First-principles data

a-GaZnO (Ga:Zn = 5:1), O atom (bonded to 3 Ga; 3.23 Å from the defect) at interstitial H (charge +1; as a hydroxyl; nearest metals Ga at 2.5 Å, Ga at 2.5 Å, Zn at 2.6 Å, Zn at 2.9 Å and Ga at 3.1 Å) by LAK on r2SCAN geometries (remark: such values missed their lab check; a learned potential made the glass) -> oxygen-17 quadrupolar coupling C_Q 4.43 MHz
gaseous RhCp(thf)⁻, quartet, in loosely held pieces, anion of: (cyclopentadienyl)(tetrahydrofuran)rhodium by ωB97M-V//ωB97X-D3(BJ) (remark: a ground state's spin is unsure) -> electronic energy of the doublet relative to the quartet 0.08 eV